DFT results

r2SCAN+rVV10 run on C20H20Br4O8 in No. 2 finished: effective electron mass at 15° to the [1−10] direction = 1.5 m0, effective electron mass at 9° to the [110] direction = 8.8 m0
r2SCAN+U run on Ca6VO8 in I4/mmm finished: ab-plane effective electron mass = 4.8 m0, electron effective mass along the c axis = 7.7 m0
r2SCAN meta-GGA run on NaTlPtO4 in No. 74 finished: electron m* (∥ b) = 0.59 m0, electron effective mass along the c axis = 0.65 m0, electron effective mass along [100] = 0.70 m0
r2SCAN meta-GGA run on Ba2NpO5 in No. 15 finished: electron effective mass along the c axis = 1.7 m0, electron m* (∥ b) = 11 m0
r2SCAN meta-GGA run on LiGa(PO4)F in No. 2 finished: effective electron mass at 17° to the b* axis = 0.48 m0, effective electron mass at 19° to the [1−11] direction = 0.54 m0, effective mass m_n* for electrons 15° away from the a axis = 0.58 m0
r2SCAN+U run on Na2BaFeV2O8 in No. 12 finished: electron m* (∥ b) = 1.6 m0, m_e* at 9° from the (100) plane normal = 7.9 m0, electron effective mass m_e* at 9° from c = 13 m0
r2SCAN meta-GGA run on KAg2GaF6 in No. 14 finished: electron m* (∥ b) = 0.50 m0, m_e* at 16° from the (100) plane normal = 0.52 m0, electron effective mass m_e* at 16° from c = 0.54 m0
r2SCAN+U run on NiV2O6 in No. 12 finished: electron m* (∥ b) = 2.1 m0, effective mass m_n* for electrons 8° away from the a axis = 11 m0, electron effective mass in a direction tilted 8 degrees from the perpendicular to the ab plane = 41 m0